DFT results

We ran LDA on rhombohedral In2Zn2Mg2Sr (R-3m, No. 166) and found that its density of states within about 0.4 eV of the Fermi energy is 0.321 states/eV per atom.
When the neutral Al vacancy (next to 1 As and 3 Sb) in trigonal Al4P2AsSb (P3m1, No. 156) (72-atom cell) is calculated with M11 (remark: doubtful), the net spin magnetization integrated over the cell is 1 μ_B.
We ran r2SCAN+rVV10 on the neutral Te vacancy (site 7 of 9) in a sheet of InBi3Sb2Te9 (30-atom cell) and found that its ionization potential is 4.97 eV.
When monoclinic ScY4SiTe5 (C2/m, No. 12) is calculated with MACE-MPA-0 (machine-learned potential), the enthalpy of formation is -1.30 eV atom⁻¹.
We ran LDA on tetragonal Ag2MgGeS4 (I-4, No. 82) and found that its calculated energy gap is 1.15 eV.
We ran r2SCAN+SOC on La4InGa2 (R-3m) and found that its volume per atom is 30.5 A^3/atom.
We ran vdW-DF-C09 on a (100)-oriented surface of triclinic Cu5Pt4Co (P-1, No. 2) (8.5 Å film) and found that its density of states within about 0.2 eV of the Fermi energy is 0.955 states/eV per atom, its spin polarization near E_F is -48.01 % and its maximum local spin moment is 1.926 μ_B.
When Ni5As (C2/m) is calculated with N12, the density of states within about 0.4 eV of the Fermi energy is 1.267 states/eV per atom.
When Sn at the As position (next to 3 As, 2 Mo and 1 V) in monoclinic MoVAs4 (Cm, No. 8) (1 in 24) is calculated with optPBE-vdW, the density of states within about 0.4 eV of the Fermi energy is 0.479 states/eV per atom.
When orthorhombic silver gallium sulfide (AgGaS2) (Pmn21, No. 31) is calculated with r2SCAN+rVV10 (remark: doubtful: the gap is so narrow that the bands may be crossed or inverted), the calculated lowest direct bandgap is 0.206 eV. When AgGaS2 (chalcopyrite, I-42d) is measured, the band gap is 2.55 eV.
We ran r2SCANh on Cd at the Nb position in double perovskite strontium aluminum niobate (1 in 4) (remark: doubtful: the moment doesn't fit the electron count, so bands are partly filled on this k-mesh) and found that its calculated largest energy gap near the Fermi level is 3.118 eV, its calculated E_LUMO − E_HOMO is 0.000 eV, its net spin magnetization integrated over the cell is 2.248 μ_B and its maximum local spin moment is 0.235 μ_B.
When a (11-20)-oriented surface of trigonal TaTiC (P3m1, No. 156) (4.6 Å film) is calculated with PBEsol, the surface energy is 3.21 J m⁻².